DFT (r2SCAN) gives the (11-28) face of hexagonal MoCoP2 (P6_3/mmc) (no spin) a WF of 4.9 eV.
DFT (r2SCAN) gives tetragonal Ti8AlC4 (I4/m) a D_calc of 4.36 g/cm3, an energy above the convex hull of competing phases of 34 meV per atom, a cohesive energy Ec of 6.25 eV atom⁻¹ and a density of states at the Fermi energy of 0.59 per eV per atom.
DFT (r2SCAN) gives fergusonite ErNbO4 a G-modulus of 65 GPa and a Young's modulus (Y) of 173 GPa.
As measured, BaTiO3 (P4mm) has an electronic permittivity of 5.8 (square of refractive index). HSE06 with independent particles predicts that orthorhombic perovskite BaTiO3 (wavelength: 589) has an optical absorption coefficient at 589 nm (HSE06 bands) of 0 per μm, an ion-clamped IPA dielectric constant computed on HSE06 bands of 4.59 and an Abbe number from the HSE06 band structure of 26.4.
a hydrogen-like model (on r2SCAN's band mass) gives interstitial P in Ag2CdSnTe4 (I-42m) (remark: a hydrogen-like estimate) a donor ionization energy ΔED from the conduction band edge of 0.01 eV and an ionisation energy of the defect's deepest level with respect to the closer band edge of 0.01 eV.
an optimally tuned hybrid (PBE-based, with a spin-orbit correction) gives tetragonal Al2SeO6 (P4_2/mnm) a calculated direct–fundamental bandgap difference (optimally tuned hybrid functional) of 0.00 eV.
the study of a defect (r2SCAN, against HSE06's band edges, with one trapped carrier's self-interaction removed) gives Zn in an interstitial position in orthorhombic Mg2AsN3 (Cmc2_1) a defect formation energy (DFE) with EF at the center of the band gap, under defect-favoring growth conditions of 3.89 eV and a midgap interstitial formation energy E_form relative to the elemental phase of 3.31 eV.
DFT (r2SCAN) gives Na2HoMoO4(AsO4) (Ibca) (remark: 4f moments left out) a net spin moment of 0.0 μ_B/atom.
DFT (r2SCAN) gives hexagonal La7Rh3 (P6_3mc) a G-modulus of 13 GPa and a Young's modulus (Y) of 35 GPa.
HSE06 with spin-orbit coupling where it matters, averaged at 300 K, over all directions gives BaLaCuTe3 (Pnma) a ⟨mh*⟩ (HSE06) of 0.63 m_0.
DFT (r2SCAN) predicts that monoclinic ZrTiC (C2/m) has a D_calc of 5.48 g/cm3, an energy above the convex hull of competing phases of 49 meV per atom, a cohesive energy Ec of 6.69 eV atom⁻¹ and a density of states at the Fermi energy of 0.65 per eV per atom.
r2SCAN+rVV10 gives a neutral vacancy on the S sublattice in monoclinic Ag2HgSiSe3S (Cm) (S-rich) a ΔEf of 1.7 eV.